{"formula": "hexagonal TaGe2 (tantalum germanide)", "sg": "P6_222", "case": "(0001) surface plane, d_slab = 4.5 Å", "xc": "DFT-PBEsol", "mean nearest-neighbour distance [Å]": 2.618, "vertical distance between the film's topmost and bottommost nuclei [Å]": 2.532, "smallest interatomic separation [Å]": 2.618}